When Na3Ca3Sb2Bi in P-62m is calculated with HSE06 hybrid DFT, the heat of formation is -0.85 eV/atom.
When LiCuBi2O2S2 in P-4m2 is calculated with HSE06+D3(BJ) (remark: doubtful: it includes the strain energy of another functional's geometry), the heat of formation is -1.06 eV/atom.
We ran CAM-B3LYP on Ba3Au2Hg2Sb4 in P-3m1 (remark: doubtful) and found that its calculated lowest direct bandgap is 1.315 eV.
We ran MACE-MPA-0 (machine-learned potential) on HfZr2VN4 in C2 and found that its bulk modulus is 241 GPa.